Simulation summary

[r2SCAN+U] CoHfBr5F (P2_1): energy of formation = -1.60 eV/atom
[PBE] YNi2Ge2 (I4/mmm), no spin: energy of formation = -0.70 eV/atom
[r2SCAN] Ca2NiSn2 (Pmmn): energy of formation = -0.60 eV/atom
[r2SCAN] WGe2 (I4/mmm): energy of formation = 0.14 eV/atom
[HSE06] LiBeSb (F-43m): energy of formation = -0.36 eV/atom
[r2SCAN+rVV10] CuTeI (P4122): energy of formation = -0.13 eV/atom
[r2SCAN+rVV10] B2 TlCl: energy of formation = -1.21 eV/atom; vs observed: formation enthalpy -204.1 kJ/mol (298 K)
[r2SCAN] K2SO3 (P-3m1): energy of formation = -1.86 eV/atom; vs observed: formation enthalpy -266.9 kcal/mol (hexagonal)